{"compound": "tetragonal Sr3TiO5", "space_group": "I4/mcm", "method": "r2SCAN+rVV10", "magnetic moment [μB/atom]": 0.00}
{"compound": "monoclinic CaCu2V2O8", "space_group": "P21/c", "method": "r2SCANh", "magnetic moment [μB/atom]": 0.00}
{"compound": "CdIn4As4Se", "space_group": "Pmn21", "method": "r2SCAN meta-GGA", "magnetic moment [μB/atom]": 0.00}
{"compound": "trigonal CrMnSb2", "space_group": "P-3m1", "method": "r2SCAN meta-GGA", "magnetic moment [μB/atom]": 1.76}
{"compound": "triclinic KAg23S8F8", "space_group": "P1", "method": "r2SCAN meta-GGA", "magnetic moment [μB/atom]": 0.00}
{"compound": "cubic Sc3SnN", "space_group": "Pm-3m", "method": "r2SCAN+rVV10", "magnetic moment [μB/atom]": 0.00}
{"compound": "monoclinic ordered Hf0.2Ti0.8Te2", "space_group": "C2/m", "method": "r2SCAN+rVV10", "magnetic moment [μB/atom]": 0.00}
{"compound": "tetragonal La3Ni2Si2N3", "space_group": "I4/mmm", "method": "r2SCAN meta-GGA", "magnetic moment [μB/atom]": 0.00}
{"compound": "tetragonal TiSn2O4", "space_group": "P42/mbc", "method": "HSEsol", "magnetic moment [μB/atom]": 0.00}
{"compound": "AgZn2GaS4", "space_group": "I-42m", "method": "r2SCAN+rVV10", "magnetic moment [μB/atom]": 0.00}
{"compound": "tetragonal MgRu2O6", "space_group": "P42/mnm", "method": "r2SCAN meta-GGA", "magnetic moment [μB/atom]": 0.00}
{"compound": "tetragonal Ag3GeS4", "space_group": "I-42m", "method": "r2SCANh", "magnetic moment [μB/atom]": 0.00}
{"compound": "tetragonal Cu7In8SnTe16", "space_group": "I-4", "method": "HSEsol", "magnetic moment [μB/atom]": 0.00}
{"compound": "monoclinic Hf15CuGe16", "space_group": "Cm", "method": "DFT (PBEsol)", "magnetic moment [μB/atom]": 0.00}
{"compound": "tetragonal Li2WF6", "space_group": "P42/mnm", "method": "r2SCAN+U", "remark": "the magnetic order is undecided", "magnetic moment [μB/atom]": 0.22}
{"compound": "hexagonal Ti6Ga2P", "space_group": "P-62m", "method": "r2SCAN meta-GGA", "magnetic moment [μB/atom]": 0.00}
{"compound": "tetragonal Hf4CoAg", "space_group": "P4/mmm", "method": "r2SCAN meta-GGA", "remark": "the magnetic order is undecided", "magnetic moment [μB/atom]": 0.00}
{"compound": "Sc2TiO5", "space_group": "C2/m", "method": "r2SCAN+rVV10", "magnetic moment [μB/atom]": 0.00}
{"compound": "Ba3La2O6", "space_group": "P-3m1", "method": "r2SCAN meta-GGA", "magnetic moment [μB/atom]": 0.00}
{"compound": "tetragonal Nb2RuB2", "space_group": "P4/mnc", "method": "revTPSS", "magnetic moment [μB/atom]": 0.00}
{"compound": "monoclinic Ca3Ga2N4", "space_group": "C2/c", "method": "r2SCAN meta-GGA", "magnetic moment [μB/atom]": 0.00}
{"compound": "triclinic Ga8RhTa7F48", "space_group": "P1", "method": "r2SCAN meta-GGA", "magnetic moment [μB/atom]": 0.00}
{"compound": "orthorhombic BeGeN2", "space_group": "Pna21", "method": "r2SCAN meta-GGA", "magnetic moment [μB/atom]": 0.00}
{"compound": "hexagonal Hf2GaN", "space_group": "P63/mmc", "method": "HSE06 hybrid DFT", "magnetic moment [μB/atom]": 0.00}